* BiSb₃S₈ in Cm: r²SCAN+D3(BJ) electron effective mass 0.36 m_e
* Pb₂SnSeTe₂ in P3m1: PBEsol (remark: doubtful: the gap is so narrow that the bands may be inverted) electron effective mass 0.11 m_e
* N2SI2 in P21/c: rev-vdW-DF2 electron effective mass 2.12 m_e
* Hf₂S₃Se in Pm, sheet, 2 layers: r²SCAN+rVV10 (remark: doubtful) electron effective mass 0.44 m_e
* Na₃LiMn₂Br₄Cl₄ in Pm: r2SCAN (remark: doubtful) electron effective mass 2.06 m_e
* Zn₂PAt in I4̄2d: r2SCAN electron effective mass 0.12 m_e
* La3BiIn4O12 in Pm: PBEsol electron effective mass 1.17 m_e
* CoFCl in P21/m, sheet, 2 layers: r2SCAN electron effective mass 6.81 m_e
* SnGeS₃ in P2₁/c, sheet, 2 layers: rev-vdW-DF2 electron effective mass 2.03 m_e
* GeSe₂ in P4₁2₁2: r2SCAN electron effective mass 0.57 m_e
* Na₅AuBrCl₃ in Cm: r2SCAN (remark: doubtful) electron effective mass 0.59 m_e
* Ti₃Pt₂NiSi₃ in Imm2: r2SCAN electron effective mass 1.52 m_e